A sodium self-interstitial in monoclinic Na3DyCl6 [P2_1/c] was studied in r²SCAN+rVV10 with HSE06 band edges (remark: further charges may be stable), where its emission width at 300 K (hole capture at charge 0) equals 0.57 eV. Interstitial O in Al4SnO7 [Pmn21] was studied in r²SCAN with HSE06 band edges, where its zero phonon line (hole capture at charge -1) equals 2.70 eV and its relaxation energy (hole capture at charge -1) equals 2.42 eV. The (011) surface of HfZrAs2Te2 [Imm2] (ending in Te over As and Hf) was studied in r²SCAN, where its work function equals 5.11 eV. Within HSE, trigonal MnPS3 [P-31m] is found to have a calculated layer band gap of 3.12 eV. Within r²SCAN, the (Sb_Sc + Sc_Sb) defect complex in orthorhombic Sc2SbS [Pnma] (charge: 0) is found to have an energy to exchange two nearby atoms of 8.55 eV. The neutral barium vacancy in tetragonal Ba3Sc2O6 [I4/mmm] (4e (0, 0, 0.18), Ba-rich environment) was studied in r²SCAN, where its formation energy equals 7.70 eV. Within r²SCAN+U, a monoclinic K4Fe2O5(011) slab [P2_1/c] (O-terminated, with K beneath) is found to have a surface energy of 0.68 J/m². Germanium on the phosphorus site in rhombohedral Ag2Cd3P10 [R3m] (3a position with (x, y, z) = (0, 0, 0.53)) was studied in r²SCAN with HSE06 band edges, where its transition level above valence band (0/-1) equals 0.56 eV and its transition level below conduction band (0/-1) equals 0.97 eV. Within r²SCAN, dilute magnesium on the titanium site in AlB2-type TiB2 [P6/mmm] is found to have a heat of solution at saturation of 0.37 eV and a change of volume of 1.9 Å³ per solute atom. Within r²SCAN, a tetragonal SrMg2InGe(101) slab [I4mm] (Mg-terminated, with In beneath and, on the other side, Sr-terminated, with Mg beneath) is found to have a mean surface energy of 0.84 J/m² and a mean tensile surface stress averaged over directions of 0.3 N/m. Within r²SCAN, a triclinic La(H2PO2)3(010) slab [P-1] (HO-terminated, with H beneath) is found to have a surface energy of 0.16 J/m². A defect pair of sulfur on the oxygen site and yttrium on the hafnium site in baddeleyite-type HfO2 was studied in HSE (remark: S_O–Y_Hf(+7) may not be converged; S_O(+8) may not be converged; the host may rearrange around Y_Hf(+1); a level of S_O–Y_Hf may be missing), where its binding energy (positive if they attract) (Fermi level at the host's own trapped hole's level) equals 1.26 eV.